Simulation summary

Calculations on La$_{2}$GeSi (C2/m) with r²SCAN yield a field gradient Vzz (Ge) of -10.5 ×10²¹ V/m², a field gradient's asymmetry (Ge) of 0.54, a quadrupole coupling size (Ge) of 49.6 MHz, a highest NQR line (Ge) of 8.06 MHz, a field gradient Vzz (Si) of -3.62 ×10²¹ V/m² and a field gradient's asymmetry (Si) of 0.67.
Calculations on Ba$_{8}$Sr$_{3}$CaW$_{4}$O$_{24}$ (P$\bar{1}$) with r²SCAN yield a field gradient Vzz (Ca) of 0.67 ×10²¹ V/m², a field gradient's asymmetry (Ca) of 0.48, a quadrupole coupling size (Ca) of 0.656 MHz and a highest NQR line (Ca) of 0.137 MHz.
Calculations on CaSnGe (P3m1) with r²SCAN yield a field gradient Vzz (Ge) of -2.87 ×10²¹ V/m², a field gradient's asymmetry (Ge) of 0.00, a quadrupole coupling size (Ge) of 13.6 MHz and a highest NQR line (Ge) of 2.26 MHz.
Calculations on PbVO$_{3}$Cl (Pnma) with r2SCAN+rVV10 yield a field gradient Vzz (Cl) of -3.81 ×10²¹ V/m², a field gradient's asymmetry (Cl) of 0.74, a quadrupole coupling size (Cl) of 7.52 MHz and a highest NQR line (Cl) of 4.09 MHz.
Calculations on MnNi$_{5}$ (Cm) with r²SCAN yield a field gradient Vzz (Mn) of 0.84 ×10²¹ V/m², a field gradient's asymmetry (Mn) of 0.13, a quadrupole coupling size (Mn) of 6.69 MHz and a highest NQR line (Mn) of 2.00 MHz.
Calculations on La$_{2}$MgAl$_{3}$ (R$\bar{3}$m) with r²SCAN yield a field gradient Vzz (La) of 9.41 ×10²¹ V/m², a field gradient's asymmetry (La) of 0.00, a quadrupole coupling size (La) of 46.9 MHz, a highest NQR line (La) of 10.0 MHz, a field gradient Vzz (Mg) of 0.07 ×10²¹ V/m² and a field gradient's asymmetry (Mg) of 0.00.
With r2SCAN+U, we obtain for ZnPu$_{2}$F$_{8}$ (C2/m) a field gradient Vzz (Zn) of -6.90 ×10²¹ V/m², a field gradient's asymmetry (Zn) of 0.33, a quadrupole coupling size (Zn) of 20.4 MHz and a highest NQR line (Zn) of 5.99 MHz.
Calculations on LaNiIn (C2/m) with r²SCAN yield a field gradient Vzz (La) of -4.86 ×10²¹ V/m², a field gradient's asymmetry (La) of 0.83, a quadrupole coupling size (La) of 24.2 MHz, a highest NQR line (La) of 4.80 MHz, a field gradient Vzz (Ni) of 10.2 ×10²¹ V/m² and a field gradient's asymmetry (Ni) of 0.24.
Calculations on C$_{10}$H$_{10}$Cl$_{2}$N$_{6}$O$_{2}$Zn (P2$_{1}$/m) with r2SCAN+rVV10 yield a field gradient Vzz (Zn) of -4.52 ×10²¹ V/m², a field gradient's asymmetry (Zn) of 0.02, a quadrupole coupling size (Zn) of 13.3 MHz, a highest NQR line (Zn) of 4.00 MHz, a field gradient Vzz (O) of -13.8 ×10²¹ V/m² and a field gradient's asymmetry (O) of 0.45.
Calculations on CsMoO(P$_{2}$O$_{7}$) (P2$_{1}$/c) with r2SCAN+U yield a field gradient Vzz (Cs) of 6.01 ×10²¹ V/m², a field gradient's asymmetry (Cs) of 0.49, a quadrupole coupling size (Cs) of 0.499 MHz, a highest NQR line (Cs) of 0.104 MHz, a field gradient Vzz (Mo) of 5.29 ×10²¹ V/m² and a field gradient's asymmetry (Mo) of 0.54.
Calculations on La$_{2}$MgMnO$_{6}$ (C2/m) with r2SCAN+U yield a field gradient Vzz (La) of -8.66 ×10²¹ V/m², a field gradient's asymmetry (La) of 0.72, a quadrupole coupling size (La) of 43.2 MHz, a highest NQR line (La) of 8.73 MHz, a field gradient Vzz (Mg) of -0.187 ×10²¹ V/m² and a field gradient's asymmetry (Mg) of 0.66.
With r²SCAN, we obtain for WRu3 (P-6m2) a field gradient Vzz (W) of 2.15 ×10²¹ V/m² and a field gradient's asymmetry (W) of 0.00.